Simulation summary

V_O+NH defect near the interface of a-SiO2 on β-Ga2O3(-201), depth 1.0 Å in β-Ga2O3 (from interface 1)
functional: DFT-r2SCAN
remark: one site in one model; shallow levels aren't counted; the passivant doesn't stay bonded at the defect; a charge that is stable in HSE06 wasn't tried in r2SCAN
stable charge state q for E_F at valence-band maximum of β-Ga2O3: 1 e
stable charge with the Fermi level at the CBM of β-Ga2O3: 0.00 e